Calculated properties

According to ωB97M-V//ωB97X-D3(BJ), the gas-phase reaction HF + cyclo[OSiH2OSiH2] → HOSiH2OSiH2F (second reactant: a molecular model of a siloxane ring of two Si; surface modeled: silica) has a κ_Eckart (highest TS, 100 °C) of 1.5, a κ_Eckart (highest TS, 200 °C) of 1.3, a κ_Eckart (highest TS, 300 °C) of 1.2 and a κ_Eckart (highest TS, 400 °C) of 1.1.